First-principles data

Compound, Case, Functional, Remark, Result
amorphous In-Ga-Zn oxide (In:Ga:Zn = 1:2:1), "Ga atom (bonded to 4 O at 1.82 to 1.87 Å), defect-free, quenched sample 5", LAK on r²SCAN geometries, such values missed their lab check; a learned potential made the glass, ⁷¹Ga quadrupolar coupling constant C_Q 17.0 MHz
amorphous In-Ga-Zn-O (In:Ga:Zn = 1:3:2), "Ga atom (bonded to 5 O; 2.30 Å from the defect) at interstitial H (charge +1; as a hydroxyl; nearest metals Zn at 2.3 Å, Ga at 2.3 Å, Zn at 2.8 Å, Ga at 2.9 Å and Ga at 3.0 Å)", r2SCAN meta-GGA, such values missed their lab check; a learned potential made the glass; includes a lasting rearrangement of the glass, ⁷¹Ga quadrupolar coupling constant C_Q -23.2 MHz; asymmetry parameter η of the electric field gradient tensor 0.58